Computed values

According to r2SCAN+SOC, the Ba-Mg-Al compound BaMg$_{5}$Al$_{2}$ [No. 71] (remark: doubtful: it includes the strain energy of another functional's geometry) has a formation energy of -0.11 eV/atom.
At the DFT-r2SCAN level, Zr4SnSiGe2 [Cm] shows a volume of 19.5 Å3/atom.